Computed values

| Crystal | Space group | System | Functional | Remark | Work function φ [eV] |
|---|---|---|---|---|---|
| (110) tetragonal LaCu₂SnSb surface | P4/nmm | 6.6 Å thick layer | BEEF-vdW | doubtful: the cells may differ in a second way, such as a distortion that only some of them made, so their differences needn't come from the stated change | 4.26 |
| La₂PdGa₁₀ | - | (101) surface slab, ca. 13 Å thick, in the ordered crystal's own setting, outermost Ga sites occupied by Ge | DFT-PBEsol | - | 4.15 |
| AlSn₄ | - | (001) surface slab, around 13 angstroms thick, outermost tin swapped out for germanium | DFT-HSE06 | - | 4.30 |
| (101̄0) trigonal FeCo₃Ni₈ surface | P3̄1m | 3.7 Å thick layer | DFT-PBEsol | - | 4.63 |
| (112̄0) rhombohedral Ag₆Al surface | R3̄ | 3.8 Å thick layer | MS0 | - | 4.35 |
| (101) tetragonal Zr₄PtGa surface | P4/mcc | 8.4 Å thick layer | DFT-r2SCAN | - | 3.65 |
| (100) monoclinic Pd₈SnSb₂ surface | C2/m | 13.8 Å thick layer | DFT-PBEsol | - | 4.66 |
| (101̄0) rhombohedral Ba₂RhNi₂ surface | R3̄m | 3.7 Å thick layer | HISS | doubtful: a label or description may not fit the structure that was computed | 2.24 |
| ZrTaC2 | - | (010) film, about 9 Å thick, with Al for the outermost Ta | DFT-PBEsol | - | 4.28 |
| Sc2RuSn | P4/mmm | (110) surface, 9.1 Å film | r2SCAN+SOC | - | 4.00 |
| ScPd₅Ag₂ | - | (100) surface slab, t_film ≈ 8 Å, surface ∥ parent {110}_tet | DFT-PBEsol | - | 4.63 |
| (101) tetragonal Rh₄Pt surface | I4/m | 9.7 Å thick layer | DFT-PBEsol | - | 4.81 |
| vanadium diselenide | - | iodine on the selenium site in a sheet, doped with 7.14% iodine | DFT-PBEsol | doubtful | 5.09 |
| AgCu3 | P4/mmm | (110) surface, 3.8 Å film | DFT-r2SCAN | - | 4.58 |
| (100) tetragonal La₂Cr₂CSi₂ surface | I4/mmm | 6.0 Å thick layer | DFT-PBEsol | - | 3.04 |
| V5Se4 | I4/m | (110) surface, 6.5 Å film | DFT-r2SCAN | doubtful | 3.75 |
| (110) tetragonal ordered PdIn₀.₅Al₀.₅ surface | P4/mmm | 8.6 Å thick layer | DFT-HSE06 | - | 4.61 |
| (101̄1) rhombohedral ScInO surface | R3̄m | 11.8 Å thick layer | DFT-HSE06 | - | 3.40 |
| (100) tetragonal Sc₅GeTe₄ surface | I4/m | 9.1 Å thick layer | DFT-PBEsol | - | 3.39 |
| W7Ag | Cmmm | (010) surface, 6.6 Å film | vdW-DF3-opt1 | - | 4.98 |
| Ba6Au2Al | Fmmm | (100) surface, 5.7 Å film | HISS | - | 2.40 |
| (110) tetragonal Ti₄NiZn surface | P4/mmm | 8.4 Å thick layer | DFT-r2SCAN | - | 3.99 |
| (101̄0) hexagonal Y₃Pt₂AgIn₃ surface | P6̄2m | 6.7 Å thick layer | DFT-PBEsol | - | 3.46 |
| La2Rh | - | (11-20) film, about 8 Å thick | optB88-vdW | - | 2.45 |